Simulation summary

1. YIrH₆ in R-3m: WC theoretical band gap 1.8 eV